DFT results

formula & case & method & remark & segregation energy from the film's middle (negative if favorable) [eV per Ge] \\
\hline
free-standing (-111) slab of monoclinic (P21/c) Hf0.5Zr0.5O2 with 6 cation layers & Hf and Zr in alternate planes, bare, doped with 1 Ge for Hf per 44 Å² cell, dopants in the second cation layer & one-shot HSE06 on r2SCAN+rVV10 orbitals and geometries & the same calculation in r2SCAN+rVV10 missed its lab check & -0.031 \\